{"formula": "amorphous WO3 with an OH density of 4.1 nm⁻², as a model of native W oxide", "case": "reaction [C4H12NSi]H* + MoO2Cl2 → [C4H12NSi]MoO2Cl* + HCl at a full inhibitor layer of bis(dimethylamino)dimethylsilane (bound by SiMe2(NMe2)2 + 2 H* → SiC4H13N* + C2H7N; 2.0 per nm²), A = 1.46 nm² per cell", "xc": "rev-vdW-DF2//r²SCAN+rVV10", "remark": "not checked against measurements; a product has no bond to the surface, and might desorb; one patch of a glass that a learned potential made; other bonds change too; the reference layer relaxed to a lower form", "ΔEr for forming the adsorbed products from the non-interacting reactants [eV]": -0.45, "reaction energy including product desorption, relative to the separated reactants [eV]": -0.10}
{"formula": "elementary step Ti(NH2)F* → TiF* + NH2* on TiN(100) with mixed N/Ti termination", "xc": "r²SCAN+rVV10//rev-vdW-DF2", "remark": "this method puts whole depositions too far uphill", "reaction energy E_rxn, non-interacting separate adsorbates [eV]": 2.06}
{"formula": "the reaction AlHCl* → AlH* + Cl* on Al/Rh-terminated RhAl(110)", "xc": "r²SCAN+rVV10//rev-vdW-DF2", "remark": "this method puts whole depositions too far uphill; a bond is so stretched that an adsorbate may be little more than its pieces", "reaction energy E_rxn, non-interacting separate adsorbates [eV]": 0.74}
{"formula": "(3 NH2 + 1 NH3) per 4 top Al atoms on AlN(0001)", "case": "reaction N-H* + MoCl5 → N-MoCl4* + HCl, A = 1.00 nm² per cell", "xc": "optB88-vdW//r²SCAN+rVV10", "remark": "not checked against measurements; other bonds change too; the polar slab has an unscreened field", "ΔEr for forming the adsorbed products from the non-interacting reactants [eV]": -2.16, "reaction energy including product desorption, relative to the separated reactants [eV]": -1.69, "energy of desorption of the volatile product [eV]": 0.47}
{"formula": "Ru(acac)(CO)2* → Ru(CO)2* + acac* on Ru(0001)", "case": "acac: acetylacetonate", "xc": "RPBE//rev-vdW-DF2", "remark": "this method puts whole depositions too far uphill", "reaction energy E_rxn, non-interacting separate adsorbates [eV]": 0.26}
{"formula": "W(110) with 3.5×10¹⁴ cm⁻² F adsorbed on the terrace", "case": "etch step *WF4 + *F → WF5(g) (the W is an adatom, and takes F from the terrace), surface area of 1.13 nm² per cell", "xc": "r²SCAN+rVV10", "remark": "not checked against measurements; the reference surface isn't in its lowest form; the surface rearranged as it relaxed", "reaction energy excluding product desorption [eV]": 0.73, "reaction energy with the product kept adsorbed in its lowest-energy geometry found [eV]": 0.64}
{"formula": "Si(100)-(2×1), with one H on each dimer atom, carrying the product of Si-H* + RuCpEt(CO)2 → Si-RuEt(CO)2* + CpH", "case": "reaction RuEt(CO)2* + H2 → RuH(CO)2* + C2H6 (with further changes of bonds), A = 1.18 nm² per cell", "xc": "rev-vdW-DF2//r²SCAN+rVV10", "remark": "not checked against measurements; other bonds change too", "ΔEr for forming the adsorbed products from the non-interacting reactants [eV]": -0.85, "reaction energy including product desorption, relative to the separated reactants [eV]": -0.65, "energy of desorption of the volatile product [eV]": 0.19}
{"formula": "surface reaction CH3C(O)2CHC(CH3)O_ads → CH3C(CH)O_ads + CH3C(O)O_ads over Cu(111)", "xc": "rev-vdW-DF2", "remark": "not checked against measurements", "reaction energy E_rxn, non-interacting separate adsorbates [eV]": -0.78}
{"formula": "dissociation of adsorbed Al(CH2CHCH2)I into adsorbed Al(CH2CHCH2) and I on the Al/Ni-terminated NiAl(110) surface", "xc": "RPBE//rev-vdW-DF2", "remark": "this method puts whole depositions too far uphill", "reaction energy E_rxn, non-interacting separate adsorbates [eV]": -0.01}
{"formula": "elementary step BH2I* + * → BH2* + I* on Mo(321)", "xc": "RPBE//rev-vdW-DF2", "remark": "not checked against measurements", "reaction energy E_rxn, non-interacting separate adsorbates [eV]": -1.48}
{"formula": "wz-CoO(0001) with 5.7 bridging OH nm⁻², as a model of the native oxide on cobalt", "case": "reaction aniline → NHPh* + H* (by N-H scission), A = 1.40 nm² per cell", "xc": "r²SCAN+rVV10", "remark": "not checked against measurements", "ΔEr for forming the adsorbed products from the non-interacting reactants [eV]": -0.96}
{"formula": "reaction Si(CH3)2(N(C(CH3)(NCH3))(CH3))* → Si(CH3)(N(C(CH3)(NCH3))(CH3))* + CH3* on Ir(111)", "xc": "RPBE//rev-vdW-DF2", "remark": "not checked against measurements", "reaction energy E_rxn, non-interacting separate adsorbates [eV]": -0.50}
{"formula": "surface reaction cyclo[CCCH2CHCHCCH2CH](ads) → cyclo[CCCH2CHCHCCHCH](ads) + H(ads) on Rh(111)", "xc": "optB88-vdW//rev-vdW-DF2", "remark": "not checked against measurements", "reaction energy E_rxn, non-interacting separate adsorbates [eV]": -0.18}
{"formula": "formation of cyclo[CH(Si)CHCHCHCH]* and I* from cyclo[CH(SiI)CHCHCHCH]* on the NiSi(111) facet with Ni/Si termination", "xc": "optB88-vdW//rev-vdW-DF2", "remark": "not checked against measurements", "reaction energy E_rxn, non-interacting separate adsorbates [eV]": -0.66}
{"formula": "the reaction Al(CH3CH(CH2)CH3)3Cl* → Al(CH3CH(CH2)CH3)3* + Cl* on Al-terminated θ-CuAl2(001)", "xc": "rev-vdW-DF2", "remark": "this method puts whole depositions too far uphill", "reaction energy E_rxn, non-interacting separate adsorbates [eV]": 0.08}
{"formula": "Ge(111), with one Br on each top Ge atom", "case": "etch step (*Ge)2GeBr2 + HBr(g) → (*Ge)GeBr3 + *GeH (HBr breaking the Ge-Ge back bond; once the site has reacted with 1 Br2), 1.25 nm² cell", "xc": "RPBE//r²SCAN+rVV10", "remark": "not checked against measurements; an adsorbed atom starts beneath the surface; includes the strain of a crowded layer; other bonds change too", "reaction energy with the separated reactants as the zero of energy [eV]": -2.36}